Simulation summary

1. Ge1 Mg1 O6 Si1 Zn1 (R3): PBE shear sound speed (polycrystalline) 4.012 km/s, Debye temperature from elastic constants 624.6 K
2. Cl6 Cs1 Rb1 Sr2 (Amm2): PBE shear sound speed (polycrystalline) 1.601 km/s, Debye temperature from elastic constants 163.7 K, directionally averaged hole effective mass (harmonic mean) 1.811 m₀
3. P2 Sb1 Y3 (Immm): MACE-MPA-0 (machine-learned potential) shear sound speed (polycrystalline) 3.189 km/s, Debye temperature from elastic constants 359.3 K
4. CsRb3As4O8 (Pm): MACE-MPA-0+D3(BJ) (machine-learned potential) shear sound speed (polycrystalline) 1.518 km/s, Debye temperature from elastic constants 185.0 K
5. Ag1 Cu1 In2 S4 (Ama2): SevenNet-0+D3(BJ) (machine-learned potential) shear sound speed (polycrystalline) 1.530 km/s, Debye temperature from elastic constants 182.6 K
6. Cd1 Mg1 O4 Zn2 (Pm): MACE-MPA-0 (machine-learned potential) shear sound speed (polycrystalline) 2.359 km/s, Debye temperature from elastic constants 328.1 K
7. Al3GaAs2Sb2 (P3m1): PET-MAD-S 1.6 (machine-learned potential) shear sound speed (polycrystalline) 2.747 km/s, Debye temperature from elastic constants 306.7 K
8. Cd3 Mg3 S8 Se4 Zn6 (Cm): PET-MAD-S 1.6 (machine-learned potential) shear sound speed (polycrystalline) 2.321 km/s, Debye temperature from elastic constants 273.4 K
9. Co4 Sb4 Ti1 Zr3 (P-43m): PET-OMat-S (machine-learned potential) shear sound speed (polycrystalline) 3.152 km/s, Debye temperature from elastic constants 394.4 K
10. Ce1 O8 Zr3 (Pm-3m): r2SCAN shear sound speed (polycrystalline) 3.978 km/s, Debye temperature from elastic constants 585.8 K
11. Co2 Gd1 Ni3 (Cmmm): PET-OMat-S (machine-learned potential) (remark: not the ground state) shear sound speed (polycrystalline) 2.620 km/s, Debye temperature from elastic constants 363.6 K
12. ordered Cs0.25Rb0.75F (Pm-3m): PBEsol shear sound speed (polycrystalline) 1.782 km/s, Debye temperature from elastic constants 207.3 K
13. Al2 Ga1 In1 O6 (R3): SevenNet-l3i5+D3(BJ) (machine-learned potential) shear sound speed (polycrystalline) 4.282 km/s, Debye temperature from elastic constants 663.2 K
14. Al5 Cu1 Ir1 Ni2 Pt1 (Cm): MACE-MPA-0 (machine-learned potential) shear sound speed (polycrystalline) 2.816 km/s, Debye temperature from elastic constants 384.9 K
15. ordered K2Se0.75S0.25 (Pm-3m): PBE shear sound speed (polycrystalline) 2.019 km/s, Debye temperature from elastic constants 199.5 K
16. Li9Bi2Sb (Immm): SevenNet-l3i5+D3(BJ) (machine-learned potential) shear sound speed (polycrystalline) 1.925 km/s, Debye temperature from elastic constants 247.9 K
17. Ga2AlInO6 (Cm): MACE-MPA-0 (machine-learned potential) shear sound speed (polycrystalline) 3.447 km/s, Debye temperature from elastic constants 506.7 K
18. C3 Ti2 V1 (Immm): GFN1-xTB (tight binding) shear sound speed (polycrystalline) 4.839 km/s, Debye temperature from elastic constants 766.4 K
19. Si7C (P-43m): MACE-MPA-0 (machine-learned potential) shear sound speed (polycrystalline) 3.959 km/s, Debye temperature from elastic constants 508.3 K
20. Al4 Fe1 Mn1 Mo6 (I4mm): PET-OMat-S (machine-learned potential) shear sound speed (polycrystalline) 3.208 km/s, Debye temperature from elastic constants 436.2 K
21. Cd3 Li4 P4 Zn1 (P-43m): PET-OMAD-S+D3(BJ) (machine-learned potential) shear sound speed (polycrystalline) 3.068 km/s, Debye temperature from elastic constants 396.2 K
22. Ba1 Cl6 Sr2 (P-6): PBEsol shear sound speed (polycrystalline) 2.172 km/s, Debye temperature from elastic constants 245.3 K
23. Al1 Ga2 In1 O8 Zn2 (C2/m): PBEsol shear sound speed (polycrystalline) 3.658 km/s, Debye temperature from elastic constants 551.4 K
24. ordered InTe0.5Se0.5 (Pmn21): MACE-MPA-0 (machine-learned potential) shear sound speed (polycrystalline) 1.309 km/s, Debye temperature from elastic constants 137.0 K
25. Cd2 Se3 Te1 Zn2 (Fmm2): Stillinger-Weber (force field) shear sound speed (polycrystalline) 2.311 km/s, Debye temperature from elastic constants 257.0 K
26. Ba1 Ca1 O8 W2 (I-4): PET-OMat-S (machine-learned potential) shear sound speed (polycrystalline) 2.018 km/s, Debye temperature from elastic constants 269.0 K
27. Mg4 S1 Se1 Te2 (Pm): PBEsol shear sound speed (polycrystalline) 1.970 km/s, Debye temperature from elastic constants 216.4 K
28. O3 S3 Si2 Sn1 (P1): MACE-MPA-0 (machine-learned potential) shear sound speed (polycrystalline) 2.468 km/s, Debye temperature from elastic constants 305.1 K
29. K4 P12 Si7 Sn5 (Pm): PET-OMAD-S (machine-learned potential) shear sound speed (polycrystalline) 2.246 km/s, Debye temperature from elastic constants 256.0 K
30. In3GaN4 (P-43m): SevenNet-l3i5+D3(BJ) (machine-learned potential) shear sound speed (polycrystalline) 2.891 km/s, Debye temperature from elastic constants 394.4 K
31. ordered CuBr0.75Cl0.25 (P-43m): PET-OMAD-S+D3(BJ) (machine-learned potential) shear sound speed (polycrystalline) 1.330 km/s, Debye temperature from elastic constants 165.2 K
32. Zn2SiGeAs4 (I-4): PBEsol shear sound speed (polycrystalline) 2.890 km/s, Debye temperature from elastic constants 342.0 K, mixing energy relative to ZnGeAs2 and ZnSiAs2 in the I-42d structure 0.242 meV atom⁻¹